Calculated properties

Crystal  Space group  Theory  Remark  Energy of mixing from TiNb5Co6 and TiNb5Ni6 in the Immm structure [meV/atom]
Ni₃Co₃Nb₅Ti  Imm2  DFT-r2SCAN  doubtful: the cell and its end members may not have kept one structure  9.396